Simulation summary

* alpha-Al<sub>2</sub>O<sub>3</sub>, substitutional Hg impurity at the Al site (Hg<sub>Al</sub>), charge +2, spin 1/2, about C1 symmetry, nucleus: O with 4 Al at 1.86 to 1.98 Å, 2.53 Å from the atom with the most spin: PBEsol on HSE06 geometries isotropic ¹⁷O HFCC -5.54 MHz, ¹⁷O dipolar hyperfine coupling T (A∥ = a<sub>iso</sub> + 2T) -9.38 MHz, ¹⁷O NQCC 1.63 MHz, site spin magnetisation (Voronoi-cell integration) 0.058 electrons
* HCOOH* dissociation into HCO* and OH* on Ru(0001) with 5.9 preadsorbed CH<sub>3</sub> per nm², 1.02 nm² cell: harmonic transition-state theory on RPBE//rev-vdW-DF2 (remark: any barrier to entering the layer is left out) log10 of the reactive sticking coefficient at 300 °C, neglecting site blocking by the layer -10.1
* the reaction Al(CH3CH(CH2)CH3)3* + RuF5* → Al(CH3CH(CH2)CH3)3F* + RuF4* on Al/Ru-terminated RuAl(110): harmonic transition-state theory on optB88-vdW//rev-vdW-DF2 (remark: the same calculation in rev-vdW-DF2 missed its lab check on barriers; close to its periodic image, so may depend on the cell's size; further bonds break past the saddle) log10 of the forward rate constant in site⁻¹ s⁻¹ at 200 °C and unit coverages 8.0, log10 of the forward rate constant in site⁻¹ s⁻¹ at 300 °C and unit coverages 8.7, log10 of the forward rate constant in site⁻¹ s⁻¹ at 400 °C and unit coverages 9.1, log10 of the site-normalized backward rate constant in s⁻¹ at unit coverages, 300 °C -0.1
* 4H-SiC (P63mc), Fe on Si's site, on the hexagonal site of Si, net spin 4 μB at charge 0 and 5 μB at charge -1: DFT-r2SCAN (remark: from an extrapolated curve; such barriers missed their lab check, and real ones can be far lower) ΔE<sub>b</sub> for hole capture, q = -1 (classical, from potential energy curves along the configuration coordinate) 0.48 eV
* otherwise bare InP(110), reaction SH* → S* + H* (decomposition of an adsorbed fragment; the group's H moves to a surface P atom that is three or more bonds from its site, and its S atom bonds to a surface In atom that is two bonds from its site) at two bonded surface atoms (In-SH and P-H), 1.47 nm² cell: ωB97M-V//r2SCAN+rVV10 (remark: not checked against measurements) reaction energy, E(products) − E(reactants) 0.66 eV, reaction energy to the product, at the best site found 0.52 eV
* monoclinic HfO<sub>2</sub> (P2<sub>1</sub>/c), interstitial W (W<sub>i</sub>), net spin 1 μB at charge +3 and 0 μB at charge +2: DFT-HSE06 (remark: such barriers missed their lab check, and real ones can be far lower) classical electron trapping barrier from configuration-coordinate potential energy curves, defect charge +3 before capture 1.02 eV, Marcus electron-capture barrier, q = +3 0.84 eV
* orthorhombic (Pca2_1) Hf<sub>0.5</sub>Zr<sub>0.5</sub>O<sub>2</sub>(001) ferroelectric capacitor with W(110) electrodes at zero bias, 8 cation planes thick, ordered alloy, bcc W strained to fit the film, abrupt single-domain model, polarization counted from cubic fluorite: TASK on r2SCAN+rVV10 geometries (remark: the same calculation in r2SCAN+rVV10 missed its lab check; includes any change in the interface's bonding) ferroelectric modulation of the electron barrier height (polarisation away from minus towards the electrode) -0.51 eV
* clean SrO-terminated tetragonal SrTiO<sub>3</sub>(001) surface after substitution of 7.4 O nm⁻² by 2 Cl each, reaction O(surface) + 2 HCl(g) → 2 Cl(surface) + H2O(g), 1.21 nm² cell: rev-vdW-DF2//r2SCAN+rVV10 (remark: not checked against measurements; a rebuilt layer, which a real surface needn't reach) mean ΔE<sub>rxn</sub> from zero up to this coverage -1.91 eV, average reaction energy from 5.0 per nm² to this coverage -1.08 eV
* SiO2 on Si0.5Ge0.5(001) strained to Si, Si atom (bonded to 1 H at 1.67 Å, 1 O at 1.70 Å, 2 Si at 2.31 to 2.32 Å and 1 Ge at 2.36 Å; bonded to the added H; 2.5 Å into the Si0.5Ge0.5 from the interface) at interstitial H (charge -1; 3.3 Å into the Si0.5Ge0.5 from the interface) in a stack: PBEsol ΔSCF on HSE06 geometries (remark: atoms' shifts narrowly missed their lab check; one small model of the interface; the alloy is an ordered stand-in; the frozen core made Si's shifts 12% too large in test molecules) Si 2p CLS vs. the mean BE in the defect-free Si<sub>0.5</sub>Ge<sub>0.5</sub> interior -0.46 eV, initial-state term of the Si 2p XPS chemical shift, measured from the mean peak position within the Si<sub>0.5</sub>Ge<sub>0.5</sub> layer of the defect-free model -0.74 eV, Si 2p final-state shift vs. the average peak position in the interior of the pristine Si<sub>0.5</sub>Ge<sub>0.5</sub> 0.28 eV
* SiH3(NMe2) adsorbed on Si(111), with one F on each top Si atom, coverage 0.87 per nm², intact: RPBE-D3//r2SCAN+rVV10 (remark: not checked against measurements; an idealized termination) E<sub>slab</sub>+ads − E<sub>slab</sub> − E<sub>ads</sub>,free -0.27 eV
* Si<sub>4</sub>O<sub>5</sub>N<sub>2</sub>/Si(001), Si dangling bond (backed by three Si, a model of the Pb1 centre) with added S near the interface, 1.1 Å into the Si from interface 2: DFT-r2SCAN (remark: one site in one model; shallow levels aren't counted; a lower structure may be missing; the passivant also bonds to other atoms) preferred charge state for a Fermi level at the Si valence-band edge 1 e, q at E<sub>F</sub> = E<sub>CBM</sub> of Si -1 e
* a-Ga<sub>2</sub>O<sub>3</sub>, O atom (bonded to 3 Ga at 1.82 to 1.95 Å) (the higher in coupling of 2 such), defect-free, quenched sample 8: LAK on r2SCAN geometries (remark: such values missed their lab check; a learned potential made the glass) ¹⁷O quadrupolar coupling constant C_Q 5.16 MHz
* gaseous SbMe2(NiPr2)⁺, doublet, cation of: (diisopropylamido)dimethylantimony: ωB97X-D3(BJ) (remark: the ion is at best metastable) Sb Hirshfeld charge 0.47 e, charge per CH3 ligand (Hirshfeld) 0.00 e, Hirshfeld charge on the diisopropylamido ligand 0.54 e, Hirshfeld spin population ρ<sub>spin</sub>(Sb) 0.01, spin population (Hirshfeld) of each Me ligand 0.02, Hirshfeld spin population on the diisopropylamido ligand 0.96
* reaction Al(C2H5)2(acac)* → Al(C2H5)(acac)* + C2H5* on Al-terminated Ni2Al3(10-11), acac: acetylacetonate: rev-vdW-DF2 (remark: this method puts whole depositions too far uphill) reaction energy E<sub>rxn</sub>, non-interacting separate adsorbates -0.44 eV
* reaction HfCpCl* → Hf(Cp)* + Cl* on Si-terminated HfSi(210) (axes b < c < a): harmonic transition-state theory on r2SCAN+rVV10//rev-vdW-DF2 (remark: the same calculation in rev-vdW-DF2 missed its lab check on barriers) log10 k<sub>f</sub>(200 °C) in s⁻¹ -1.5, log10 k<sub>f</sub>(300 °C) in s⁻¹ 1.1, log10 k<sub>f</sub>(400 °C) in s⁻¹ 2.9
* bare Pt(111) surface, surface Pt atom (bonded to H and 9 Pt; level with the adsorbate-free surface's top heavy atom; one of 3 alike) beside the adsorbed product of the step Pt(MeCp)Me3 → C9H15Pt* + H* (Pt(MeCp)Me3 dissociates at a C-H bond of the ring's methyl), coverage 0.94 per nm²: r2SCAN+rVV10 (remark: the program warned about the relaxation's electronic state; the product may have lower forms) r(Pt-H) 1.86 Å, shortest Pt–Pt bond 2.74 Å, longest Pt-Pt bond distance 2.86 Å